DFT (r2SCAN) run on HfRh2Si2 (#139) finished: shear modulus = 99.0 GPa, Young's modulus = 257 GPa, Poisson ratio = 0.30, density = 9.73 g/cm³, hydrostatic bulk modulus = 210 GPa, universal anisotropy index = 0.26
DFT (r2SCAN) run on Y3Ni4Cu2 (#12) finished: states at the Fermi level = 0.57 per eV per atom